Computed values

r2SCAN+rVV10 run on Sn(OH)Br in C2/m, no. 12 finished: highest zone-centre vibrational wavenumber excluding the longitudinal-optical (LO) shift = 3662 cm⁻¹, phonon frequency ω of the strongest Raman-active mode with 120 < ω < 400 cm⁻¹ = 164 cm⁻¹, Raman efficiency of the most intense line between 120 and 400 cm⁻¹ = 354.7 10⁻⁹ per cm and steradian, Raman area ratio A_peak/A_total (strongest peak within 120–400 cm⁻¹ over full spectrum) = 6 %, differential Raman cross-section per unit volume summed over all non-LO lines between 120 and 400 cm⁻¹ = 530.5 10⁻⁹ per cm and steradian
r2SCAN+rVV10 run on BiFeO in P2/c, (30-1) surface finished: surface energy = 0.59 J/m^2
r2SCAN+rVV10 run on BaGdCl5 in C2/c finished: volume per atom = 25.6 Å³ per atom
DFT (r2SCAN) run on Fe7Co4Ga in P-1, no. 2 finished: E_form = -0.14 eV/atom